| Compound | System | Theory | Remark | Large-signal permittivity along b over ±1 MV/cm | ΔPb from 0 to 1 MV/cm (E ∥ b) [μC cm⁻²] | Stored energy density at 1 MV/cm along the b axis [J/cm³] |
|---|---|---|---|---|---|---|
| rutile TiO2 with 4 Ti replaced by Al and 4 by Sb in a supercell of 8 formula units | lowest arrangement found, stress-free, space group P-421m, the ideal rutile cell's axes a ≤ b, single domain at 0 K and fixed strain | r2SCAN+rVV10 with PBEsol's Born charges and ε∞ | this method missed its lab check; undoped rutile TiO2 comes out much too soft | 11.4 | 0.92 | 0.46 |